Calculated properties

## YSc2Ni2 intermetallic (space group #127)
r2SCAN results
Y-4d N(E_F) per eV per Y atom: 1.18
Sc-3d N(E_F) per eV per Sc atom: 0.89
Ni-3d N(E_F) per eV per Ni atom: 0.36